DFT results

Within DFT-r2SCAN, CdTe2Zn [Pm] is found to have an electron band mass of 0.10 m_e. Mg2SiO4 [P-3m1] (-2.4% biaxial strain in the (0001) plane, other dimensions held) was studied in MS2, where its electron band mass equals 0.41 m_e. He [Fm-3m] (at 4.5 GPa) was studied in TM, where its electron band mass equals 0.83 m_e. AsHNaSc [P6_3mc] was studied in EV93 (remark: doubtful), where its electron band mass equals 1.24 m_e.